Calculated properties

formula & space group & system & functional & remark & result \\
\hline
Si5Ge3Sn2 & Cm & - & HSE06 hybrid DFT & - & computed band gap 0.62 eV \\
In₃PdSc₄(110) surface & P4/mmm & film thickness 11.6 Å & r2SCAN+D3(BJ) & - & DOS within ~0.2 eV of EF 0.706 states/eV per atom \\
AsCdSbSi & I2₁2₁2₁ & - & SevenNet-l3i5 (machine-learned potential) & - & polycrystalline transverse sound velocity 1.739 km s⁻¹; Debye temperature from elastic wave velocities 191.8 K \\
LiRb₂S₄V(010) surface & Fddd & film thickness 13.0 Å & DFT-LDA & - & ionisation energy 4.96 eV \\
AuCa₃GeIn₃Si & P6̄ & - & MS2 & - & DOS within ~0.4 eV of EF 0.226 states/eV per atom \\
ScTiNi & P-62m & (10-10) surface, 9.1 Å film & SevenNet-0 (machine-learned potential) & - & surface energy σ 1.81 J/m2 \\
ordered Sn₀.₁₂₅Ge₀.₈₇₅ & Pm & - & DFT (PBEsol) & - & DOS within ~0.4 eV of EF 0.077 states/eV per atom \\
LaRu(112̄0) surface & P6₃/mmc & film thickness 9.7 Å & HSE06 hybrid DFT & doubtful & electron work function 2.74 eV \\
CaAlSi & I41md & - & DFT (PBEsol) & - & C33 161.8 GPa; C44 42.92 GPa; Voigt-Reuss-Hill Poisson ratio ν_VRH 0.217; isotropic aggregate VP 7.111 km s⁻¹; polycrystalline transverse sound velocity 4.275 km s⁻¹; Debye temperature from elastic wave velocities 506.2 K \\
F₆PdTl₂ & P3̄m1 & - & HISS & - & computed band gap 4.17 eV \\
Al₃AsPSb & C222 & neutral Sb vacancy (site 2 of 2), 72 atoms/cell & r2SCAN meta-GGA & - & average nearest-neighbor outward relaxation at the defect site -0.434 Å; maximum host-atom displacement 0.636 Å \\
Rh₅Ti₆V & Cmmm & - & DFT (PBEsol) & - & DOS within ~0.4 eV of EF 0.904 states/eV per atom; VRH shear modulus G 62.00 GPa; E_Hill 168.8 GPa; Voigt-Reuss-Hill Poisson ratio ν_VRH 0.361; isotropic aggregate VP 5.880 km s⁻¹; polycrystalline transverse sound velocity 2.744 km s⁻¹ \\